DFT results

GFN1-xTB (tight binding) gives zinc-blende indium arsenide ((001) biaxial strain, ε = -1.5%) an energy difference ΔE with respect to the unstrained lattice of 1.718 meV per atom and a mean in-plane stress σ∥ (positive = tensile) of -0.675 GPa.
SevenNet-l3i5 (machine-learned potential) gives rhombohedral PbZnSe2 [R-3m] a cell volume per atom of 24 Å^3/atom.